Computed values

Task: estimate the BLYP result for Ti4TaCo3 (P4/mmm) (remark: doubtful: it includes the strain energy of another functional's geometry).
Answer: E_form -0.3 eV atom⁻¹

Task: estimate the OFR2 result for MgPt6Al (No. 123).
Answer: E_form -0.6 eV atom⁻¹

Q: What does DFT (PBEsol) give for Ba2AgAuSb2 (No. 187)?
A: The E_form is -0.9 eV atom⁻¹.

Task: estimate the PET-MAD-S 1.6 (machine-learned potential) result for Rb2CsIrCl6 (I4/m).
Answer: E_form -1.6 eV atom⁻¹

Task: estimate the rMS-RPBEl result for CsRb3Se2 (No. 115).
Answer: E_form -1.1 eV atom⁻¹

Q: What does HSE06 hybrid DFT give for PbCd3S2Te2 (No. 156)?
A: The E_form is -0.5 eV atom⁻¹.

Task: estimate the r2SCAN+SOC result for SnCd2Hg2Se5 (No. 119).
Answer: E_form -0.4 eV atom⁻¹

Task: estimate the optB88-vdW result for Ti6NbV2Zn3 (Cmmm).
Answer: E_form -0.1 eV atom⁻¹

Q: What does PET-OMAD-S (machine-learned potential) give for Ti3MoSi2Ge2 (No. 25)?
A: The E_form is -0.4 eV atom⁻¹.

Task: estimate the r2SCAN+SOC result for ScCu2Sn3 (P6/mmm).
Answer: E_form 0.2 eV atom⁻¹

Q: What does MS1 give for Na2SrI4 (No. 12)?
A: The E_form is -1.6 eV atom⁻¹.

Task: estimate the SCAN+rVV10 result for KLi2SeCl (I4mm).
Answer: E_form -1.7 eV atom⁻¹